{"formula": "KHgN3O6", "sg": "R3", "xc": "DFT (PBEsol)", "average electron effective mass [m₀]": 0.45}
{"formula": "Cd₂GeSiN₄", "sg": "I4̄2m, tetragonal", "case": "biaxially strained by -1.5% in the (001) plane", "xc": "MS-B86bl", "average electron effective mass [m₀]": 0.15}
{"formula": "CO₂", "sg": "P6₂22, hexagonal", "xc": "HSE06 hybrid DFT", "average electron effective mass [m₀]": 1.13}
{"formula": "wurtzite-stannite MgCu₂SiSe₄", "case": "-0.5% strain applied along the [010] axis", "xc": "r2SCAN meta-GGA", "average electron effective mass [m₀]": 0.17}
{"formula": "AgAlSe₂O₈", "sg": "C2/m, monoclinic", "case": "at 4 GPa", "xc": "HSE06 hybrid DFT", "average electron effective mass [m₀]": 0.45}
{"formula": "InSe", "sg": "C2/m, monoclinic", "case": "biaxially strained by -1% in the (100) plane", "xc": "optPBE-vdW", "average electron effective mass [m₀]": 0.21, "experiment": "unstrained InSe (phase not stated): electron mass = 0.143 m_e"}
{"formula": "RbYbS₂", "sg": "P6₃/mmc, hexagonal", "xc": "SCAN+rVV10", "average electron effective mass [m₀]": 0.51}
{"formula": "Al₅Ga₃N₈", "sg": "C222, orthorhombic", "xc": "DFT-LDA", "average electron effective mass [m₀]": 0.33}
{"formula": "C₁₇H₁₃F₃O₅S", "sg": "P1̄, triclinic", "case": "at 2 GPa", "xc": "TASK", "remark": "doubtful", "average electron effective mass [m₀]": 4.53}
{"formula": "Zn₈S₆TeSe", "sg": "Pm, monoclinic", "xc": "mBJ", "average electron effective mass [m₀]": 0.25}
{"formula": "Sn₃P₄", "sg": "P4̄3m, cubic", "xc": "OFR2", "average electron effective mass [m₀]": 0.32}
{"formula": "K2LaNb5O15", "sg": "P4/mbm", "case": "-3.6% biaxial strain in the (001) plane", "xc": "AM05", "average electron effective mass [m₀]": 0.64}
{"formula": "C₅FeO₅", "sg": "C2/c, monoclinic", "case": "at 1.5 GPa", "xc": "HLE17", "average electron effective mass [m₀]": 4.11}
{"formula": "C₁₀Cl₄N₄S₄", "sg": "P2₁/c, monoclinic", "xc": "r2SCAN meta-GGA", "remark": "doubtful", "average electron effective mass [m₀]": 4.46}
{"formula": "Ca₆W₂N₆O", "sg": "R3̄, rhombohedral", "xc": "mTASK", "average electron effective mass [m₀]": 1.45}
{"formula": "Ag₂CdZn₃Ga₂S₈", "sg": "P1, triclinic", "case": "+3% strain applied along the [010] axis", "xc": "DFT (PBEsol)", "average electron effective mass [m₀]": 0.15}
{"formula": "Ca₂TeF₂", "sg": "P3̄m1, trigonal", "xc": "r2SCAN meta-GGA", "average electron effective mass [m₀]": 0.55}
{"formula": "Al4SiO4", "sg": "Cmc21", "xc": "r2SCAN meta-GGA", "average electron effective mass [m₀]": 0.36}
{"formula": "LiZnBN₂", "sg": "I4̄m2, tetragonal", "xc": "DFT (PBEsol)", "average electron effective mass [m₀]": 0.44}
{"formula": "C₂₀H₂₈O₄", "sg": "P1̄, triclinic", "xc": "HSE06+D3", "average electron effective mass [m₀]": 1.09}
{"formula": "C₁₈H₁₀Cl₂O₂Se₂", "sg": "P2₁/c, monoclinic", "xc": "r2SCAN+D3(BJ)", "average electron effective mass [m₀]": 2.06}
{"formula": "C₁₄H₁₄Cl₂HgN₂O", "sg": "P1̄, triclinic", "xc": "rVV10", "average electron effective mass [m₀]": 2.70}
{"formula": "YHfTaO₆", "sg": "P3̄1c, trigonal", "xc": "r2SCAN meta-GGA", "average electron effective mass [m₀]": 1.17}
{"formula": "GaAlSe₃", "sg": "Cmc2₁, orthorhombic", "case": "-1% strain applied along the [001] axis", "xc": "BEEF-vdW", "average electron effective mass [m₀]": 0.21}
{"formula": "6H-Ba₄Ta₂O₉", "sg": "P6₃/m, hexagonal", "xc": "DFT-LDA", "remark": "doubtful", "average electron effective mass [m₀]": 0.64}
{"formula": "RbAu₃S₂", "sg": "C2/m, monoclinic", "xc": "SCAN", "average electron effective mass [m₀]": 0.37}
{"formula": "AgGaO2", "sg": "Pna21", "case": "+1% biaxial strain in the (100) plane, other dimensions held", "xc": "TM", "remark": "doubtful: the gap is so narrow that the bands may be inverted", "average electron effective mass [m₀]": 0.20}
{"formula": "wurtzite AlN", "case": "shear strain of +1.5% between the [11̄00] and [112̄0] directions", "xc": "MS2", "average electron effective mass [m₀]": 0.30}
{"formula": "ScPS₄", "sg": "P1̄, triclinic", "case": "(001) biaxial strain, ε_∥ = -2.25%, ε_⊥ = 0", "xc": "DFT-LDA", "average electron effective mass [m₀]": 0.92}
{"formula": "C₆H₅FN₂O₂", "sg": "P2₁/c, monoclinic", "xc": "rVV10", "remark": "doubtful", "average electron effective mass [m₀]": 3.08}
{"formula": "Sn3Pb3Se2Te4", "sg": "Cm", "xc": "AK13", "remark": "doubtful", "average electron effective mass [m₀]": 0.21}
{"formula": "C₁₀H₆Cl₂N₂S₂", "sg": "P1̄, triclinic", "case": "at 2 GPa", "xc": "optB88-vdW", "average electron effective mass [m₀]": 0.81}